{"compound": "Ce1 H1 Ru1 Si1 (100) surface", "space_group": "P4/nmm, No. 129", "system": "8.3 Å thin film", "method": "PET-OMat-S (machine-learned potential)", "γ_surf [J m-2]": 1.55}